Computed values

crystal & symmetry & case & functional & remark & result \\
\hline
the gas-phase dissociative ionization e⁻ + Sc(vinyl)3 → Sc(vinyl)2⁺ + C2H3 + 2 e⁻ & - & - & ωB97M-V//ωB97X-D3(BJ) & not checked against measurements & thermochemical threshold at 0 K 9.13 eV \\
Cr substituting for W in free-standing monolayer 2H-WTe2 & - & - & dielectric-dependent range-separated hybrid r²SCAN & a charge is only barely stable & thermodynamically stable charge state with the Fermi level at mid-gap 0.00 e; q_max (stable charge states) 1 e; lowest stable charge state -1 e \\
non-crystalline In–Ga–Zn oxide with [In]:[Ga]:[Zn] = 3:1:1 & - & Zn atom (bonded to 4 O; 3.74 Å from the defect) at an O vacancy (charge +2; the missing O was bonded to 1 In and 2 Ga; nearest metals Ga at 2.1 Å, Ga at 2.2 Å, In at 2.8 Å, In at 3.4 Å and In at 3.5 Å) & DFT (r2SCAN) & such values missed their lab check; a learned potential made the glass & C_Q(⁶⁷Zn) -23.4 MHz; electric field gradient asymmetry parameter 0.81 \\
Ga dangling bond with three N back-bonds and added SH near the SiO2 interface on the polar faces of GaN & - & Ga-face GaN(0001)/SiO2, interface no. 1, 0.6 Å on the GaN side & TASK & one site in one model; shallow levels aren't counted; a lower structure may be missing; the passivant also bonds to other atoms; a nearby site is lower; a lower state of another sort isn't counted; its depth differs with its charge & equilibrium defect charge state across the full band gap of GaN 0.00 e \\
amorphous indium-zinc oxide (1:5 In:Zn) & - & O atom (neighbours Zn at 1.91 Å (which has 2 O), Zn at 2.00 Å (4 O), Zn at 2.09 Å (4 O), In at 2.24 Å (6 O); 2.84 Å from the defect) at an O vacancy (charge 0; the missing O was bonded to 1 In and 3 Zn; nearest metals Zn at 1.3 Å, Zn at 1.5 Å, Zn at 2.1 Å, In at 2.6 Å and In at 3.4 Å) & r²SCAN with a full core hole & such values missed their lab check; a learned potential made the glass; includes a lasting rearrangement of the glass & O K-edge absorption onset shift relative to the same atom without the defect -0.10 eV; O K-edge absorption centroid shift relative to the same atom without the defect -0.17 eV \\
uncovered GaAs (110) crystal face & - & etch step *AsH2 + *AsH → *As + AsH3(g) (AsH3 forming from AsH2 and a neighbouring AsH; once the site has reacted with 3 HBr), A_cell = 1.35 nm² & r²SCAN+rVV10 & not checked against measurements; a better way to the gas may need less; the initial surface may have a lower form & max(E_later − E_earlier) over all pairs of states on the reaction pathway, desorption included 1.40 eV \\
monoclinic HfO2 & P21/c & Sn on Hf's site next to Sn on Hf's site, charge +1, spin 1/2, about C1 symmetry, nucleus: Hf with 7 O at 2.03 to 2.21 Å, 2.18 Å from the atom with the most spin & PBEsol on HSE06 geometries & the isotropic part lacks core polarization & isotropic component of the ¹⁷⁷Hf hyperfine tensor -10.5 MHz; ¹⁷⁷Hf anisotropic hyperfine parameter b (A∥ = a + 2b) -0.31 MHz \\
wurtzite BeO & P63mc & Li on Be's site, net spin 2 μB at charge +1 and 1 μB at charge 0 & DFT (r2SCAN) & one charge would lose its carrier to a band; depends on the cell's size; such values missed their lab check & effective vibrational quantum ħΩ at charge +1 along the generalized coordinate Q between charge states +1 and 0 59 meV; relaxation energy in charge state 0, from the equilibrium geometry of charge state +1 0.39 eV; Huang–Rhys factor S for relaxation in charge state 0 from the geometry of charge state +1 3.2; effective vibrational quantum ħΩ at charge 0 along the generalized coordinate Q between charge states +1 and 0 52 meV; emission FWHM at 0 K for electron capture in charge state +1 0.52 eV \\
c-In2O3 & - & (Ga_In + N_O) complex, +2 charge state, spin-1/2, at the In site with 6 O neighbors at an average distance of 2.19 Å, near-C1 symmetry & DD-PBE0 on HSE06 geometries & - & integrated spin density summed over all Ga sites 0.00 electrons; integrated spin density summed over all In sites 0.02 electrons; integrated spin density summed over all N sites 0.71 electrons; integrated spin density summed over all O sites 0.27 electrons \\
low-cristobalite SiO2(101) (single-silanol coverage: 4.9 nm⁻²) & - & band of the antisymmetric deformation of CH3 bonded to O (4 modes per cell) at the reacting site after the step O-Hf(OMe)3* → O-HfH(OMe)2* + H2C=O (earlier: Hf(OMe)4 monomer binds at O-H and loses OMe as MeOH), 1.6 nm² per periodic cell & r²SCAN+rVV10 & not checked against measurements; the product may have lower forms & per-cell infrared absorption intensity for light polarized normal to the surface 10 km/mol \\
gas-phase protolysis SiH3N(CH3)2 + CH3CH(CH3)OH → SiH2(N(CH3)2)(OCH(CH3)2) + H2 & - & - & ωB97M-V//ωB97X-D3(BJ) & - & ΔrH(298 K) -107.5 kJ mol⁻¹; molar Gibbs energy change on reaction at 100 °C and a pressure of 1 bar -82.5 kJ mol⁻¹; molar Gibbs energy change on reaction at 200 °C and a pressure of 1 bar -75.3 kJ mol⁻¹; molar Gibbs energy change on reaction at 300 °C and a pressure of 1 bar -68.2 kJ mol⁻¹; molar Gibbs energy change on reaction at 400 °C and a pressure of 1 bar -61.3 kJ mol⁻¹ \\
GaN(10-10) (clean surface) & - & surface Ga atom (bonded to 3 N, and to Cl of the adsorbate; 0.1 Å below the adsorbate-free surface's top heavy atom) beside intact adsorbed SiMe3Cl, adsorbed at an areal density of 1.01/nm² & PBEsol ΔSCF on r²SCAN+rVV10 geometries & its lab check passed, but had no case like this; its calibration, in a metal, may not carry over; at best metastable, as a reacted form is lower & Ga 2p3/2 core ionization energy (relative to the vacuum level of the surface with no adsorbate, calibrated using one experimental peak) 1122.01 eV \\
chlorinated alpha-Al2O3 (0001) with 5.1 terminal Cl per nm² plus 5.1 bridging OH per nm² & - & surface Al atom (bonded to 5 O; 4.1 Å below the adsorbate-free surface's top heavy atom) beside the adsorbed product of the step O-H* + SiH(NMe2)3 → O-SiH(NMe2)2* + HNMe2, adsorbed at an areal density of 0.73/nm² & r²SCAN ΔSCF on r²SCAN+rVV10 geometries & its lab check passed, but had no case like this; its calibration, in a metal, may not carry over; the product may have lower forms & Al 2p3/2 core ionization energy (relative to the vacuum level of the surface with no adsorbate, calibrated using one experimental peak) 81.48 eV \\
non-crystalline In–Ga–Zn oxide with [In]:[Ga]:[Zn] = 3:2:1 & - & Zn atom (bonded to 4 O and 1 H; to 5 O without the defect; 1.89 Å from the defect) at an O vacancy holding one H (charge +1; as H on metal; the missing O was bonded to 1 Ga and 3 Zn; nearest metals Ga at 1.8 Å, Zn at 2.1 Å, Zn at 2.4 Å, Zn at 2.5 Å and In at 3.2 Å) & DFT (r2SCAN) & not checked against measurements; a learned potential made the glass; without the cell's charged background, about 0.2 eV higher per unit of positive charge; with the core hole its sign may differ & initial-state chemical shift of the Zn 1s binding energy from its mean in the defect-free film 0.24 eV; initial-state contribution to the Zn 1s binding energy shift, referenced to the same atom with no defect present 0.73 eV \\
amorphous In-Zn oxide (In:Zn = 1:3) & - & Zn atom (bonded to 4 O at 1.92 to 2.06 Å), defect-free, quenched sample 7 & HSE06 on r²SCAN geometries & such values missed their lab check; a learned potential made the glass & C_Q(⁶⁷Zn) -19.7 MHz \\
amorphous In-Ga-Zn oxide (In:Ga:Zn = 2:3:1) & - & Zn atom (bonded to 5 O; to 4 O without the defect; 2.61 Å from the defect) at interstitial H (charge +1; as a hydroxyl; nearest metals Ga at 2.5 Å, Zn at 2.6 Å, Zn at 2.8 Å, In at 2.9 Å and In at 2.9 Å) & DFT (r2SCAN) & not checked against measurements; a learned potential made the glass; without the cell's charged background, about 0.2 eV higher per unit of positive charge; with the core hole its sign may differ & initial-state chemical shift of the Zn 1s binding energy from its mean in the defect-free film 0.24 eV; initial-state contribution to the Zn 1s binding energy shift, referenced to the same atom with no defect present 0.21 eV \\
Al at the Σ3 (112) coherent twin (symmetric tilt about [1-10]) in bcc W & - & GB solute coverage = 1.36 atoms nm⁻² & DFT (PBEsol) & the same calculation in r2SCAN missed its lab check & lowest segregation energy E_seg,min with respect to the most stable solute site in bulk W (negative if bound) -0.12 eV \\
reaction Al(CH3CH(CH2)CH3)3I* → Al(CH3CH(CH2)CH3)2I* + CH3CH(CH2)CH3* on Al/Cu-terminated η2-CuAl(001) (axes b < c < a) & - & - & RPBE//rev-vdW-DF2 & no saddle was found on the path & E_max(proposed path) − E(adsorbed reactant) 0.24 eV \\
reaction Ir(C2H4)2(Cp)* + H* → Ir(C2H4)2* + CpH* on Ir(100) & - & - & harmonic transition-state theory on optB88-vdW//rev-vdW-DF2 & the same calculation in rev-vdW-DF2 missed its lab check on barriers; a bond is so stretched that an adsorbate may be little more than its pieces; only an estimate, as no saddle converged & log10(k_rev/s⁻¹) at 300 °C, per site at unit coverages -19.3 \\
amorphous Ga2O3 & - & O atom (bonded to 3 Ga at 1.82 to 1.92 Å), defect-free, quenched sample 7 & DFT (r2SCAN) & such values missed their lab check; a learned potential made the glass & electric quadrupole coupling constant C_Q of the O-17 nucleus 5.40 MHz; electric field gradient asymmetry parameter 0.69 \\
CH3* → CH2* + H* over Co/Si-terminated CoSi(100) already carrying 6.8 CH3/nm² & - & slab cell with a surface area of 1.17 nm² & r²SCAN+rVV10//rev-vdW-DF2 & the same calculation in rev-vdW-DF2 missed its lab check on clean surfaces' barriers; the layer rearranges into a higher form than its reference, and a lower one may exist; the slab's lower magnetic state isn't used & barrier height from the adsorbed reactant to the transition state 0.44 eV; reverse reaction barrier with respect to separately adsorbed products 0.13 eV \\
non-crystalline In–Ga–Zn oxide with [In]:[Ga]:[Zn] = 1:1:2 & - & In atom (bonded to 4 O; to 5 O without the defect; 2.22 Å from the defect) at an O vacancy (charge 0; the missing O was bonded to 2 In and 1 Ga; nearest metals Ga at 1.5 Å, In at 1.7 Å, In at 2.2 Å, Ga at 3.3 Å and Ga at 3.5 Å) & DFT (r2SCAN) & such values missed their lab check, which had only other elements; a learned potential made the glass & C_Q(¹¹⁵In) 247 MHz; electric field gradient asymmetry parameter 0.15 \\
clean (110) surface of molybdenum & - & band of the in-plane vibration of H bonded to three Mo (mixed with the up-and-down vibration of H bonded to three Mo; the higher in wavenumber of 2 such; one mode per cell) at the reacting site before the step C5H5* + H* → CpH (earlier: CpH dissociates at a bond to H), 1.1 nm² per periodic cell & DFT (PBEsol) & such values missed their lab check in r2SCAN+rVV10 & harmonic vibrational wavenumber ν̃ 866 1/cm \\
an O vacancy near the interface of amorphous Al2O3 on SnO(001) & - & 0.8 Å into the amorphous Al2O3 from interface 2, at a site bonded to 2 Al & r²SCAN+rVV10 & one site in one model; one charge is only metastable; includes a wider rearrangement of the stack; not converged with the cell's size; a lower structure may be missing; the same calculation in HSE06 missed its lab check & +2/+1 trap level above the SnO valence band edge -0.11 eV; +2/0 trap level above the SnO valence band edge -0.30 eV \\